Computed values

Task: estimate the r²SCAN ΔSCF on r²SCAN+rVV10 geometries result for a surface Rh atom (bonded to H and 9 Rh, and to N of the adsorbate; 0.2 Å above the adsorbate-free surface's top heavy atom) beside the adsorbed product of the step NH3 → NH2* + H* (NH3 dissociates at a bond to H) on clean Rh(111) (1.01 nm⁻² coverage) (remark: the product may have lower forms).
Answer: Rh 3d5/2 core-level binding energy (CLBE, Fermi-level reference, aligned to one measured peak) 307.22 eV, E$_{B}$(Rh 3d5/2) − E$_{B}$(substrate Rh 3d5/2) 0.00 eV, Rh 3d5/2 initial-state shift vs. the substrate line -0.16 eV and final-state (screening) contribution to the Rh 3d5/2 binding energy shift from the substrate line 0.16 eV